formula & space group & system & theory & remark & result \\
\hline
AgCuSn5Te7 & No. 1 & - & DFT (r2SCAN) & - & density ρ 6.54 g/cm^3; E_compound − E_competing phases 49 meV/atom; total DOS at the Fermi energy 0.45 per eV per atom \\
Nb4Mo10P7S14 & No. 173 & - & r²SCAN+rVV10 & - & volume per atom 17.1 Å³/atom \\
Ni3InC & No. 194 & - & DFT (r2SCAN) & - & magnetization M 0.00 Bohr magnetons per atom \\
Nb2AlC MAX phase & - & - & DFT (r2SCAN) & - & enthalpy of formation -0.60 eV per atom \\
TlY2Sc6Se3S9 & P-3m1 & - & DFT (r2SCAN) & - & enthalpy of formation -2.01 eV per atom \\
Sr2CuVO6 & No. 225 & (331) facet & DFT (r2SCAN) & may be polar & surface energy 1.13 J/m^2 \\
RhPt6Ge & Amm2 & - & DFT (r2SCAN) & - & computed band-gap energy 0.00 eV \\
ReIrSi2 & No. 4 & - & DFT (r2SCAN) & - & density ρ 13.17 g/cm^3; E_compound − E_competing phases 105 meV/atom; E_coh 6.43 eV per atom; total DOS at the Fermi energy 0.09 per eV per atom \\